Simulation summary

Compound; Space group; Case; Method; Result
C8H8BrNO2; P21; +6.75% shear strain between [100] and [010]; PET-OMat-S+D3(BJ) (machine-learned potential); "strain energy per atom 0.852 meV atom⁻¹; shear stress 0.334 GPa"
TmCuGe; P63mc; +1.2% uniaxial strain along [11-20]; SevenNet-0 (machine-learned potential); "strain energy per atom 0.776 meV atom⁻¹; longitudinal stress in uniaxial tension (+) or compression (−) 1.115 GPa"
Bi4SSeTe4; R3m, #160; +2% uniaxial strain along [11-20], other dimensions held; GFN1-xTB (tight binding); "strain energy per atom 1.955 meV atom⁻¹; longitudinal stress in uniaxial tension (+) or compression (−) 1.311 GPa"
Mg2Mn2S3Se; Cm, #8; +2% uniaxial strain along [001]; SevenNet-0+D3(BJ) (machine-learned potential); "strain energy per atom 1.645 meV atom⁻¹; longitudinal stress in uniaxial tension (+) or compression (−) 1.201 GPa"
Hg3ZnS2Se2; Cmm2, #35; -3% uniaxial strain along [100], other dimensions held; mBEEF; "strain energy per atom 8.672 meV atom⁻¹; longitudinal stress in uniaxial tension (+) or compression (−) -2.932 GPa"
TaNb2VN4; Pmm2, #25; +1% biaxial strain in the (001) plane; DFT-PBEsol; "strain energy per atom 4.741 meV atom⁻¹; half-trace of the in-plane stress tensor (compression negative) 7.404 GPa"
Mg2Hg4SSe5; P3m1; -3% biaxial strain in the (0001) plane; DFT-r2SCAN; "strain energy per atom 13.29 meV atom⁻¹; half-trace of the in-plane stress tensor (compression negative) -2.525 GPa"
PtZr3S6Se2; R-3m; -1.6% uniaxial strain along [0001]; DFT-r2SCAN; "strain energy per atom 1.448 meV atom⁻¹; longitudinal stress in uniaxial tension (+) or compression (−) -1.178 GPa"
Ba4Mg4AsP3O2; Amm2, #38; -1.5% biaxial strain in the (010) plane; SevenNet-0+D3(BJ) (machine-learned potential); "strain energy per atom 2.228 meV atom⁻¹; half-trace of the in-plane stress tensor (compression negative) -1.058 GPa"
UAuSb2; P4/nmm; +3% biaxial strain in the (001) plane; SevenNet-0 (machine-learned potential); "strain energy per atom 10.48 meV atom⁻¹; half-trace of the in-plane stress tensor (compression negative) 2.285 GPa"
ordered AlAs0.75Sb0.25; R3m, #160; +1% uniaxial strain along [0001]; GFN1-xTB (tight binding); "strain energy per atom 0.679 meV atom⁻¹; longitudinal stress in uniaxial tension (+) or compression (−) 0.940 GPa"
CuAsSe4; C2/m, #12; +5.4% shear strain between [100] and [010]; PET-OMAD-S (machine-learned potential); "strain energy per atom -4.767 meV atom⁻¹; shear stress 0.210 GPa"
Hf2PtS2Se4; Cm, #8; -2% uniaxial strain along [001]; MACE-MPA-0+D3(BJ) (machine-learned potential); "strain energy per atom 1.008 meV atom⁻¹; longitudinal stress in uniaxial tension (+) or compression (−) -0.698 GPa"
LiNbO3-type ZnGeO3; -; -0.8% biaxial strain in the (11-20) plane; rigid-ion Morse (force field); "strain energy per atom 1.748 meV atom⁻¹; half-trace of the in-plane stress tensor (compression negative) -3.720 GPa"
Mg2SnSe4; Fd-3m, #227; +1.6% biaxial strain in the (001) plane, other dimensions held; DFT-r2SCAN; "strain energy per atom 4.695 meV atom⁻¹; half-trace of the in-plane stress tensor (compression negative) 1.883 GPa"
Mg3Nb2O8; C2/m; -1% uniaxial strain along [100]; MACE-MPA-0+D3(BJ) (machine-learned potential); "strain energy per atom 0.540 meV atom⁻¹; longitudinal stress in uniaxial tension (+) or compression (−) -1.405 GPa"
Mn2B; Fddd, #70; +3% biaxial strain in the (100) plane; MACE-MPA-0 (machine-learned potential); "strain energy per atom 21.27 meV atom⁻¹; half-trace of the in-plane stress tensor (compression negative) 12.22 GPa"
InB6N4As3; Imm2; -2.4% biaxial strain in the (010) plane; PET-OMAD-S (machine-learned potential); "strain energy per atom 15.38 meV atom⁻¹; half-trace of the in-plane stress tensor (compression negative) -10.53 GPa"
LaAg5Se4; C2/m; +1.6% biaxial strain in the (100) plane; DFT-PBEsol; "strain energy per atom 1.756 meV atom⁻¹; half-trace of the in-plane stress tensor (compression negative) 0.767 GPa"
Mn6B2Si; Immm; -2.4% biaxial strain in the (100) plane; MACE-MPA-0 (machine-learned potential); "strain energy per atom 13.08 meV atom⁻¹; half-trace of the in-plane stress tensor (compression negative) -9.383 GPa"
ordered Sn0.2Ge0.8Se; C2/m, #12; +1% uniaxial strain along [100]; DFT-r2SCAN; "strain energy per atom 0.482 meV atom⁻¹; longitudinal stress in uniaxial tension (+) or compression (−) 0.757 GPa"
Au12Zn3Cu; Im-3m; -2.4% biaxial strain in the (001) plane; PET-OMAD-S (machine-learned potential); "strain energy per atom 7.098 meV atom⁻¹; half-trace of the in-plane stress tensor (compression negative) -2.854 GPa"
Cs2Cu2ZrTe4; C222, #21; -2.25% biaxial strain in the (001) plane; DFT-r2SCAN; "strain energy per atom 5.951 meV atom⁻¹; half-trace of the in-plane stress tensor (compression negative) -1.252 GPa"
Cd2Zn5Te7; R3m, #160; +1% biaxial strain in the (0001) plane; bond-order (force field); "strain energy per atom 1.334 meV atom⁻¹; half-trace of the in-plane stress tensor (compression negative) 0.722 GPa"
Hg3Zn3Se4Te2; Cm, #8; +1.6% biaxial strain in the (100) plane; PET-MAD-S 1.6+D3(BJ) (machine-learned potential); "strain energy per atom 2.812 meV atom⁻¹; half-trace of the in-plane stress tensor (compression negative) 1.040 GPa"
Sn3O4; P21/c; -1.5% biaxial strain in the (100) plane; rev-vdW-DF2; "strain energy per atom 3.855 meV atom⁻¹; half-trace of the in-plane stress tensor (compression negative) -2.248 GPa"
alpha-Co; P6_3/mmc, #194; -0.8% uniaxial strain along [1-100]; MEAM (force field); "strain energy per atom 0.547 meV atom⁻¹; longitudinal stress in uniaxial tension (+) or compression (−) -1.992 GPa"
Ag5PO4F2; Amm2, #38; -1.5% uniaxial strain along [100]; DFT-r2SCAN; "strain energy per atom 0.766 meV atom⁻¹; longitudinal stress in uniaxial tension (+) or compression (−) -1.168 GPa"
MgSc2Fe; P4/mmm; +2% biaxial strain in the (001) plane, other dimensions held; DFT-HSE06; "strain energy per atom 9.156 meV atom⁻¹; half-trace of the in-plane stress tensor (compression negative) 3.722 GPa"
RbKC2O2; Cmcm, #63; -3% uniaxial strain along [010]; CHGNet 0.3.0 (machine-learned potential); "strain energy per atom 4.243 meV atom⁻¹; longitudinal stress in uniaxial tension (+) or compression (−) -2.585 GPa"
Fe5Co2Ni; Cmm2, #35; +1% uniaxial strain along [100]; PET-OMat-S (machine-learned potential); "strain energy per atom 0.232 meV atom⁻¹; longitudinal stress in uniaxial tension (+) or compression (−) 0.637 GPa"
MgZrF6; P4/mmm, #123; +1.6% biaxial strain in the (001) plane; OFR2; "strain energy per atom 6.679 meV atom⁻¹; half-trace of the in-plane stress tensor (compression negative) 3.740 GPa"